First-principles data

DFT (PBEsol) predicts that monoclinic Mg₄Pt₂Ga₃ (100) (C2/m) (13.6-Å-thick slab) has a surface energy of 1.00 J/m².

HSE12s predicts that hexagonal YSc₂Al₆ (101̄0) (P6/mmm) (20.1-Å-thick slab) (remark: doubtful: it includes the strain energy of another functional's geometry) has a surface energy of 1.30 J/m².

SevenNet-l3i5 (machine-learned potential) predicts that the (110) surface of Sc5ZrIn4 (P4/mmm) (7.0 Å film) has a surface energy of 0.83 J/m².

PET-OMat-S (machine-learned potential) gives tetragonal Ru₂IrSi₃ (101) (P4/mmm) (5.6-Å-thick slab) a surface energy of 1.75 J/m².

DFT (PBEsol) predicts that orthorhombic BaCu₂Te₂ (010) (Pnma) (6.6-Å-thick slab) has a surface energy of 0.52 J/m².

DFT (PBEsol) predicts that tetragonal Li₂CuSn₂ (001) (I4₁/amd) (9.6-Å-thick slab) has a surface energy of 0.98 J/m².

PET-MAD-S 1.6 (machine-learned potential) gives a (110)-oriented surface of monoclinic PbHfO₃ (lead hafnate) (C2/m) (3.7-Å-thick slab) a surface energy of 0.53 J/m².

PET-OMat-S (machine-learned potential) gives a (101)-oriented surface of khatyrkite (Al₂Cu) (3.8-Å-thick slab) a surface energy of 1.09 J/m².